Calculated properties

F grain-boundary diffusion in the Σ = 11 (113)[11̄0] symmetric tilt GB of FCC Rh
functional: DFT-r2SCAN
remark: this method missed its lab check
ΔE_sub of F relative to the most stable F state there: 0.00 eV
ΔE(F_Rh–V_Rh) vs. the lowest-energy F configuration there: 0.85 eV
interstitial fluorine energy relative to the most stable fluorine state there: 1.22 eV

F transport along the symmetric Σ13 (510)[001] tilt grain boundary in bcc W
functional: DFT-PBEsol
remark: the same calculation in r2SCAN missed its lab check
ΔE_sub of F relative to the most stable F state there: 0.22 eV
interstitial fluorine energy relative to the most stable fluorine state there: 0.00 eV